Computed values

Formula; System; Theory; Remark; Result
amorphous HfO2 with 6.7 OH per nm²; "reaction O-H* + Hf(MeCp)2Me(OMe) → O-Hf(MeCp)2Me* + MeOH (Hf(MeCp)2Me(OMe) = methoxo(methyl)bis(methylcyclopentadienyl)hafnium) at a full inhibitor layer of aniline (bound by aniline + OH* → C6H6N* + H2O; 4.2 per nm²), less one molecule per cell,, 1.19 nm² cell"; r2SCAN+rVV10; "a surface atom is drawn up, over an unknown barrier; an unconfirmed saddle; one patch of a glass that a learned potential made"; "shorter reacting H-O distance at the transition state 1.20 angstrom; longer reacting H-O distance at the transition state 1.21 angstrom; shorter reacting Hf-O distance at the transition state 2.12 angstrom; longer reacting Hf-O distance at the transition state 2.41 angstrom"
pristine Ru(0001); "reaction [CH2O3S]H* + RuO4 → [CH2O3S]ORuO2(OH)* at a full inhibitor layer of methanesulfonic acid (bound by MeSO3H → CH3SO3* + ½ H2; 5.7 per nm²), surface cell area 1.57 nm²"; r2SCAN+rVV10; -; "r‡(H–O) for the reacting atoms 0.98 angstrom; r‡(C–O) for the reacting atoms 2.54 angstrom; r‡(C–H) for the reacting atoms 2.54 angstrom"
amorphous SiO2 surface bearing 4.1 OH groups per nm²; "reaction O-H* + Hf(OtBu)4 → O-Hf(OtBu)3* + tBuOH (Hf(OtBu)4 = tetrakis(tert-butoxo)hafnium) at a full inhibitor layer of bis(dimethylamino)dimethylsilane (bound by SiMe2(NMe2)2 + H* → SiC4H12N* + C2H7N; 2.1 per nm²), surface cell area 1.45 nm²"; r2SCAN+rVV10; "one patch of a glass that a learned potential made; the slab has a lower form"; "shorter reacting H-O distance at the transition state 1.20 angstrom; longer reacting H-O distance at the transition state 1.24 angstrom; shorter reacting Hf-O distance at the transition state 2.15 angstrom; longer reacting Hf-O distance at the transition state 2.42 angstrom"
amorphous Al2O3 with 7.2 OH per nm²; "reaction O-H* + AlMe2(OiPr) → O-AlMe2* + iPrOH (AlMe2(OiPr) = isopropoxodimethylaluminium) at a full inhibitor layer of (dimethylamino)trimethylsilane (bound by SiMe3(NMe2) + H* → SiC3H9* + C2H7N; 2.7 per nm²), less one molecule per cell,, 1.11 nm² cell"; r2SCAN+rVV10; "one patch of a glass that a learned potential made; the slab has a lower form"; "rTS(H–O), shortest of 4 reacting contacts 0.97 angstrom; longest of 4 reacting H–O distances in the TS geometry 3.49 angstrom; shorter reacting Al-O distance at the transition state 1.84 angstrom; longer reacting Al-O distance at the transition state 1.84 angstrom"